Simulation summary

Crystal  Symmetry  Method  Remark  Result
In$_9$RbCs$_2$  I$\bar{4}$m2, tetragonal  r2SCAN+SOC  -  r2SCAN gap with SOC 0.15 eV
Au$_3$PdLa$_3$  Imm2, orthorhombic  DFT (r2SCAN)  -  computed band gap with SOC 0.00 eV
C$_{12}$H$_{18}$N$_6$O  C2/c, monoclinic  r2SCAN+rVV10  -  mean Bader atomic volume of carbon 9.2 Å3; mean Bader atomic volume of hydrogen 5.7 Å3; mean Bader atomic volume of oxygen 18.2 Å3; mean Bader atomic volume of nitrogen 13.7 Å3
Ho4Si2O7S3  I41/amd  r2SCAN shifted to the HSE06 gap  4f levels left out  lowest photon energy with direct absorption coefficient α$_{dir}$ ≥ 1 μm⁻¹ 3.97 eV; computed excess of the optical onset over the energy gap 0.35 eV; lowest photon energy with direct absorption coefficient α$_{dir}$ ≥ 10 μm⁻¹ 4.47 eV; direct-transition absorption coefficient α(589 nm) 0.00 per μm; theoretical maximum power conversion efficiency of a 0.5 μm thick solar cell from direct absorption 0.1 %